Simulation summary

Ge19S22 [#38] by r2SCAN+D4 → theoretical Kane energy at the minimum direct band gap 1.77 eV
Ba6PdTi2O11 [#71], gap: HSE06, wavelength: 589, thickness: 500 by r2SCAN meta-GGA → theoretical Kane energy at the minimum direct band gap 0.00 eV
NaSi2N3 [#36], gap: HSE06, wavelength: 589, thickness: 500 by r2SCAN+rVV10 → theoretical Kane energy at the minimum direct band gap 0.09 eV
Al6(C3H8N6)F20·2H2O [P1], gap: HSE06, wavelength: 200, thickness: 500 by r2SCAN+rVV10 → theoretical Kane energy at the minimum direct band gap 0.02 eV
LuCuO3 [Ama2] by r2SCAN+U → theoretical Kane energy at the minimum direct band gap 0.01 eV, theoretical blueshift of the optical absorption onset from the electronic band gap 0.55 eV, double refraction for 589 nm light 0.696, real refractive index (589 nm) 3.04
Nb2V4O9 [#165], gap: HSE06, wavelength: 589, thickness: 30 by r2SCAN+U → theoretical Kane energy at the minimum direct band gap 0.22 eV
Tl11Nb3O12(TeO3) [#146] by r2SCAN meta-GGA → theoretical Kane energy at the minimum direct band gap 0.07 eV
Lu2CdS4 [Fd-3m], gap: HSE06, wavelength: 400, thickness: 500 by r2SCAN+rVV10 → theoretical Kane energy at the minimum direct band gap 1.26 eV
MgSiTe5 [I-4] by r2SCAN+rVV10 → theoretical Kane energy at the minimum direct band gap 0.69 eV
CuAlAs4 [#76], gap: HSE06, wavelength: 589, thickness: 500 by r2SCAN meta-GGA → theoretical Kane energy at the minimum direct band gap 1.26 eV
CsGaSb4 [#62], gap: G0W0, wavelength: 589, thickness: 30 by r2SCAN+rVV10 → theoretical Kane energy at the minimum direct band gap 0.04 eV
In2GaAsS3 [P3m1] by r2SCAN meta-GGA → theoretical Kane energy at the minimum direct band gap 1.87 eV
GeS [Cmcm] by r2SCAN+D4 → theoretical Kane energy at the minimum direct band gap 3.07 eV
MgCd3Si4P8 [#9], gap: HSE06, wavelength: 589, thickness: 500 by r2SCAN meta-GGA → theoretical Kane energy at the minimum direct band gap 0.04 eV
Ga5As5H5I2BrCl2 [#156] by r2SCAN meta-GGA → theoretical Kane energy at the minimum direct band gap 0.87 eV
PrAc2RhO7 [Cmcm] by r2SCAN meta-GGA (remark: 4f levels left out) → theoretical Kane energy at the minimum direct band gap 0.01 eV
Ga4Ge3SiSe4 [#164] by r2SCAN+D4 → theoretical Kane energy at the minimum direct band gap 2.99 eV
NaScTi15O32 [#25], gap: HSE06, wavelength: 589, thickness: 500 by r2SCAN meta-GGA → theoretical Kane energy at the minimum direct band gap 1.17 eV
DyHfN2I [P3m1] by r2SCAN meta-GGA (remark: 4f levels left out) → theoretical Kane energy at the minimum direct band gap 0.13 eV
Li2MgSiTe4 [#82], gap: HSE06, wavelength: 248, thickness: 500 by r2SCAN meta-GGA → theoretical Kane energy at the minimum direct band gap 0.09 eV
Ge7Se8 [#38] by r2SCAN meta-GGA → theoretical Kane energy at the minimum direct band gap 1.14 eV
TiMo6S8 [#1] by r2SCAN meta-GGA → theoretical Kane energy at the minimum direct band gap 0.04 eV
LaZnPO [P4/nmm] by r2SCAN meta-GGA → theoretical Kane energy at the minimum direct band gap 0.00 eV
Ho2Te3 [#70] by r2SCAN+rVV10 (remark: 4f levels left out) → theoretical Kane energy at the minimum direct band gap 0.00 eV